Computed values

Task: estimate the PBEsol (partly with r2SCAN force constants) + T-matrix and Boltzmann transport result for the Rh$_{\mathrm{Zn}}$ defect in wurtzite ZnO [No. 186] (neutral charge state, spin moment 3 μ$_B$, defect density 1×10²⁰ cm⁻³, within the RTA at 300 K) (remark: the same calculation in r2SCAN missed its lab check; leaves out scattering by the defect's spin or reorientation).
Answer: frequency up to which the spectral thermal conductivity integrates to 50% of κ$_{lat}$ 2.5 THz and phonon mean free path ℓ at which the normalised accumulated κ is 50% 47 nm

Q: What does PBEsol (partly with r2SCAN force constants) + T-matrix and Boltzmann transport give for the Al$_{\mathrm{i}}$ defect in GaSb-I (q = +1, defect density 1×10²⁰ cm⁻³, RTA at 300 K, without phonon-carrier scattering) (remark: the same calculation in r2SCAN missed its lab check on dopants that give free carriers; the defect's scattering is probably a little low; from a small supercell, whose images affect the defect strongly; the host's gap nearly or wholly closes in this functional)?
A: The frequency up to which the spectral thermal conductivity integrates to 50% of κ$_{lat}$ is 0.96 THz and the phonon mean free path ℓ at which the normalised accumulated κ is 50% is 480 nm.

Q: What does HSE06 (partly with r2SCAN force constants) + T-matrix and Boltzmann transport give for the Ga$_{\mathrm{Zn}}$ defect in cubic ZnSe (q = +1, defect density 1×10²⁰ cm⁻³, RTA at 300 K, without phonon-carrier scattering) (remark: the same calculation in r2SCAN missed its lab check on dopants that give free carriers; the defect's scattering is probably a little low)?
A: The frequency up to which the spectral thermal conductivity integrates to 50% of κ$_{lat}$ is 1.4 THz and the phonon mean free path ℓ at which the normalised accumulated κ is 50% is 100 nm.

Q: What does PBEsol (partly with r2SCAN force constants) + T-matrix and Boltzmann transport give for the Zr$_{\mathrm{Al}}$ defect in corundum (Al$_2$O$_3$) (charge state q = 0, spin S = 1/2, defect density 1×10²⁰ cm⁻³, relaxation time approximation at 300 K) (remark: the same calculation in r2SCAN missed its lab check; leaves out scattering by the defect's spin or reorientation; sensitive to a small gap between the defect's levels)?
A: The frequency up to which the spectral thermal conductivity integrates to 50% of κ$_{lat}$ is 4.3 THz and the phonon mean free path ℓ at which the normalised accumulated κ is 50% is 35 nm.

Task: estimate the r2SCAN + T-matrix and Boltzmann transport result for Pd on Mg's site in MgO [Fm-3m] (neutral, 2 unpaired electrons, 1e20 defects/cm³, 300 K, relaxation-time approximation) (remark: this method missed its lab check; leaves out scattering by the defect's spin or reorientation).
Answer: frequency up to which the spectral thermal conductivity integrates to 50% of κ$_{lat}$ 6.8 THz and phonon mean free path ℓ at which the normalised accumulated κ is 50% 23 nm